Simulation summary

Calculations on a shorted metal-ferroelectric-metal structure of Pca2_1 HfO2(001) with Mo(110) as top and bottom electrodes (8 cation planes thick, bcc Mo strained to fit the film, abrupt single-domain model, polarization counted from cubic fluorite, with 1/2 N added for each outermost cation at its top interface, polarized away from the top interface, at the interface that the polarization points away from) with r²SCAN+rVV10 (remark: not checked against measurements) yield a largest outward offset of the film's O from its terminal cation layer of 1.74 Å. With r²SCAN+rVV10, we obtain for a shorted capacitor of polar (Pca21) Hf0.5Zr0.5O2 (111) between Rh(111) electrodes (6 cation planes thick, ordered alloy, fcc Rh strained to fit the film, abrupt single-domain model, polarization counted from cubic fluorite, with 1/2 O removed and 1/2 N added for each outermost cation at its top interface, polarized toward the top interface, at the interface that the polarization points toward) (remark: not checked against measurements) a largest outward offset of the film's O from its terminal cation layer of 0.46 Å.